DFT results

NaCdAs [F-43m], (110) surface, 4.6 Å film
functional: DFT (LDA)
surface energy: 0.48 J/m2

RuIr5(100) surface [Cmmm, No. 65], 5.7 Å film
functional: DFT-PBEsol
surface energy: 3.40 J/m2

TiPdNiSn [F-43m], (110) surface, 8.8 Å film
functional: DFT-PBEsol
surface energy: 1.48 J/m2

In2Au2Sn(010) surface [P2_1/m, No. 11], 4.7 Å film
functional: DFT-r2SCAN
surface energy: 0.65 J/m2

Hf2PdCu2 [P4/mbm], (100) surface, 6.8 Å film
functional: OFR2
remark: doubtful: it includes the strain energy of another functional's geometry
surface energy: 2.03 J/m2

ordered Cd0.5Hg0.5Se0.5Te0.5(010) surface [Pmc2_1, No. 26], 7.7 Å film
functional: DFT-r2SCAN
surface energy: 0.21 J/m2

silver indium selenide(11-20) surface [R3m, No. 160], 4.3 Å film
functional: vdW-DF-C09
remark: doubtful: it includes the strain energy of another functional's geometry
surface energy: 0.36 J/m2

ZrTiN(001) surface [C2/m, No. 12], 19.7 Å film
functional: PET-OMat-S (machine-learned potential)
surface energy: 1.63 J/m2

Li2IrSi3(10-10) surface [P6_3/mmc, No. 194], 8.6 Å film
functional: DFT-r2SCAN
surface energy: 1.02 J/m2

LaZnAl(100) surface [Imm2, No. 44], 6.9 Å film
functional: DFT-PBEsol
surface energy: 1.20 J/m2

Mg2Ni4C(001) surface [I4_1/amd, No. 141], 11.2 Å film
functional: BEEF-vdW
remark: doubtful: it includes the strain energy of another functional's geometry
surface energy: 1.36 J/m2

MgB2C2 [Pnnm], (001) surface, 8.3 Å film
functional: DFT-HSE06
surface energy: 2.66 J/m2

rubidium difluoroiodate(100) surface [Pca2_1, No. 29], 4.2 Å film
functional: r2SCAN+rVV10
surface energy: 0.25 J/m2

Pt4Ag5(100) surface [I4/mmm, No. 139], 8.5 Å film
functional: TM
remark: doubtful: it includes the strain energy of another functional's geometry
surface energy: 1.79 J/m2

Au5Cu(10-10) surface [P-62m, No. 189], 17.0 Å film
functional: DFT-HSE06
remark: doubtful: it includes the strain energy of another functional's geometry
surface energy: 1.02 J/m2

TiSnS4 [P21/c], (001) surface, 12.2 Å film
functional: HISS
remark: doubtful: it includes the strain energy of another functional's geometry
surface energy: -0.47 J/m2